formula	system	functional	remark	result
a free-standing (101) film of 8 cation layers cut from polar orthorhombic (Pca21) ZrO2	polar axis c, with 1 × (O replaced by N on the positive face and H⁺ added on the negative face) per 37 Å² cell	r²SCAN+rVV10	not checked against measurements	spacing between cation layers 1 and 2 (counted from the polarization's positive face) 1.333 Å; spacing between cation layers 2 and 3 (counted from the polarization's positive face) 1.999 Å; spacing between cation layers 3 and 4 (counted from the polarization's positive face) 1.786 Å; spacing between cation layers 4 and 5 (counted from the polarization's positive face) 1.859 Å; spacing between cation layers 5 and 6 (counted from the polarization's positive face) 1.800 Å; spacing between cation layers 6 and 7 (counted from the polarization's positive face) 1.926 Å
unsupported 5-cation-layer Hf0.5Zr0.5O2 (-111) slab cleaved from the monoclinic P21/c phase	alternately stacked Hf and Zr planes, 2 F replacing one O at a coverage of 1 substitution(s) per 44 Å² cell on each face	r²SCAN+rVV10	not checked against measurements	spacing between cation layers 1 and 2 (counted from the face with the higher vacuum level) 3.123 Å; spacing between cation layers 2 and 3 (counted from the face with the higher vacuum level) 3.147 Å; spacing between cation layers 3 and 4 (counted from the face with the higher vacuum level) 3.149 Å; spacing between cation layers 4 and 5 (counted from the face with the higher vacuum level) 3.138 Å
freestanding nanosheet of polar Pmn2_1-phase HfO2 with (110) faces and 4 cation layers	pristine surface, indexed using lattice parameters 3.4, 5.1 and 3.8 Å	r²SCAN+rVV10	not checked against measurements	spacing between cation layers 1 and 2 (counted from the surface, mean of both faces) 2.804 Å; spacing between cation layers 2 and 3 (counted from the surface, mean of both faces) 2.845 Å